DFT results

HSE06 on r²SCAN geometries gives a Zn atom (neighbours O at 1.95, 1.99, 2.03 and 2.06 Å; H at 1.72 Å; nearest metal Zn at 2.84 Å; 1.72 Å from the defect) at interstitial H (charge 0; as H on metal; nearest metals Zn at 1.7 Å, Zn at 1.9 Å, Zn at 2.7 Å, In at 3.0 Å and Zn at 3.1 Å) in non-crystalline In–Ga–Zn oxide with [In]:[Ga]:[Zn] = 3:1:2 (remark: a learned potential made the glass; the structure isn't a minimum in HSE06; this form is never the stable one in HSE06) a s-projected atomic spin population (PAW sphere) of 0.000 electrons, a p contribution to the atom's net spin in its projector augmented-wave (PAW) sphere of 0.009 electrons and a d spin density integrated over the atom's PAW sphere of 0.061 electrons. rev-vdW-DF2//r²SCAN+rVV10 predicts that the reaction Y(hfac)2* + F* → Y vacancy + YF(hfac)2(g) at a top Y atom (originally bonded to 8 F) on YF3(010) (1.66 nm² cell) (remark: not checked against measurements; a state may be metastable) has an energy required for desorption of the etch product of 4.42 eV. r2SCAN meta-GGA predicts that an In atom (bonded to 5 O; to 6 O without the defect; 2.58 Å from the defect) at interstitial H (charge -1; as a hydroxyl; nearest metals Zn at 2.3 Å, In at 2.6 Å, Zn at 2.9 Å, In at 2.9 Å and Ga at 2.9 Å) in low-density amorphous structure of InGaZnO4 at 5.53 grams per cubic centimetre (remark: not checked against measurements; a learned potential made the glass; metals trap two of the electrons, and in HSE06 such forms are almost never as stable as charge +1; without the cell's charged background, about 0.2 eV higher per unit of positive charge; with the core hole its sign may differ) has an In 1s binding energy shift without final-state effects, relative to the In average in the defect-free film of -0.43 eV and an In 1s binding energy shift in the initial-state approximation, relative to the same atom without the defect of -0.56 eV. ωB97M-V//ωB97X-D3(BJ) gives gaseous [MgF2]2 (name: magnesium difluoride dimer) (remark: probably too low, as the hole spreads too widely) a vertical ionization potential of 13.08 eV. ωB97X-D3(BJ) predicts that the gas-phase protolysis WF6 + N2H4 → W(NH2NH)F5 + HF has a length of the first reactant's tungsten–fluorine bond undergoing reaction of 1.84 Å, a Mayer bond index for the W-F bond that reacts in the first reactant of 1.09, a Hirshfeld partial charge on the W atom of the first reactant of 0.99 e, a H–N interatomic distance for the bond undergoing reaction in the second reactant of 1.02 Å and a MBO(H–N) for the reacting bond in the second reactant of 0.99. r2SCAN meta-GGA gives Al on Nb's site in Al3Nb (space group I4/mmm) (D022 structure) a defect relaxation volume (256-site supercell) of 2.6 Å³, a distance from the point-defect atom to the closest aluminum atom of 2.75 Å and a net atomic charge of the Al defect atom from Bader analysis of 0.11 e. RPBE//rev-vdW-DF2 predicts that *OSiO → *SiO + *O on NiSi2(111) (Si-terminated) (remark: not checked against measurements) has an energy of reaction with all species adsorbed separately of 1.25 eV. HSE06 on r²SCAN+rVV10 geometries predicts that polar orthorhombic (Pca21) HfO2 with Mg on 3.12% of the cation sites and compensating vacancies on 1.56% of the O sites (clamped to the polar phase's (111) plane at -2% biaxial strain, in its own lowest orientation, one quasi-random Hf31MgO63 cell) (remark: not checked against measurements) has an energy relative to the polar orthorhombic Pca2_1 film of 0.0 meV per formula unit. r²SCAN+rVV10+SOC gives Si_In in free-standing monolayer InSe (remark: a shallow level, mostly set by the cell's size; depends on the cell's size; such values missed their lab check) a transition level ε(+1/0) measured from the VBM of 1.66 eV, a donor ionization energy (+1/0) of 0.39 eV and a position of the +1/0 defect transition level relative to E_vac of -4.58 eV. DFT (PBEsol) predicts that an isolated Ru adatom on Cu(111) (remark: the same calculation in r2SCAN+rVV10 missed its lab check on metal adatoms) has an E_b of the adatom relative to the free atom (negative = bound) of -3.868 eV. r2SCAN meta-GGA predicts that an O vacancy near the interface of SiO2 on the polar faces of 4H-SiC (1.7 Å into the amorphous SiO2 from interface 2, the C face, (000-1), of 4H-SiC against SiO2, at a site bonded to 2 Si) (remark: one site in one model; the same calculation in HSE06 missed its lab check) has a (+2/0) charge transition level above the VBM of 4H-SiC of 0.35 eV and a (0/-1) charge transition level above the VBM of 4H-SiC of 1.96 eV. HSE06 hybrid DFT predicts that wurtzite AlN with Mg on 25% of the cation sites and Hf on 25% of the cation sites, with the dopants confined to every second basal plane (stress-free, Al24Mg12Hf12N48 cell) (remark: the same calculation in r2SCAN+rVV10 missed its lab check) has a high-frequency dielectric constant perpendicular to the c axis of 4.87 and an ion-clamped dielectric constant parallel to c of 5.08. ωB97M-V/SMD//B3LYP-D4 with no outer waters and a literature proton hydration energy predicts that the aqueous half-reaction [CeF4(H2O)4] + e⁻ ⇌ [CeF4(H2O)2]⁻ + 2 H2O (remark: this method missed its lab check; the method's mean absolute error on like measurements is 0.49 V) has a standard reduction potential vs. SHE of 0.70 V. HSE06 at r²SCAN's lattice gives the vacancy–C complex (Va_O–C_Si) in alpha-quartz silica (space group P3_221, No. 154) (charge -2, C1 symmetry, local vibrational mode: the only one, mostly of atoms other than the defect's C, in a phonon gap) (remark: its lab check passed, but had no case like this; the structure may be metastable in r2SCAN) an ω_harm of 985 cm^-1. RPBE on rescaled r²SCAN geometries gives a freestanding (110) thin film (t = 3.04 nm) of nickel monoaluminide (space group Pm-3m, No. 221) (slab of 15 atomic layers, ordered N adlayer (8.6 atoms/nm²) on the top surface, 300 K, transport along [1-10]) (remark: not checked against measurements) a ballistic conductance per unit width of 23.5 G₀/nm, a G_ballistic/A of 0.590 ×10¹⁵ S/m², a specific ballistic conductance (G/A) divided by its bulk value of 0.592, a conductivity relative to bulk at the same constant relaxation time of 0.421 and a ballistic conductance normalised by that of the bare film for the same transport direction of 0.667. r2SCAN meta-GGA predicts that P21/c monoclinic Hf0.5Zr0.5O2 with cation-site Gd (6.25%) and anion-site F (3.12%) (zero stress, one Hf15Zr15Gd2O62F2 special quasirandom structure (SQS)) (remark: not checked against measurements) has a relative energy with respect to the ferroelectric Pca2_1 phase of -45.7 meV per formula unit.